Calculations on orthorhombic AgNaIn₂Te₄ (space group Pmm2) with GGA-PBEsol yield an energy difference ΔE with respect to the I-42m ordered configuration of -2.978 meV per atom.

With HSE06 hybrid DFT, we obtain for Co6Zn3Al2Ga (space group Cmmm) a ΔE_f of -0.02 eV atom⁻¹.

Calculations on Tl2O2ClBr (space group Pmm2) with rev-vdW-DF2 yield a m_e* of 0.20 m_0.

Calculations on CaCoNi2Ga4 (space group R-3m) (+0.75% biaxial strain in the (10-10) plane) with r2SCAN meta-GGA yield an atomic volume of 15.7 Å³/atom.